| Compound | Case | Method | Remark | Defect segregation energy with respect to bulk RuAl (negative = bound) [eV] |
|---|---|---|---|---|
| migration of the complex of substitutional Ag and a vacancy on Ru sites along the Σ3 (111) symmetric tilt grain boundary about [11̄0] in CsCl-structured RuAl | - | RPBE | not checked against measurements | -1.17 |
| diffusion of the Al vacancy along the coincidence interface of RuAl(110) with O-terminated α-quartz SiO2(0001) | matched at 10:6 surface cells, rotated by 0°, SiO2 strained by 1.1% and -1% | r2SCAN | this method missed its lab check; an idealized interface; may depend on the cell's width; the host has moments that may be an artifact; not relaxed in its magnetic state; the interface was relaxed in a higher electronic state | -2.44 |